Calculated properties

Within PBEsol, MnV2 [I4/mmm, No. 139] is found to have a lowest zone-center optical phonon frequency (negative if imaginary) of 229.4 cm⁻¹.